Simulation summary

When Zr₄CN₃ (#10) is calculated with MACE-MPA-0 (machine-learned potential), the heat of formation is -1.48 eV per atom.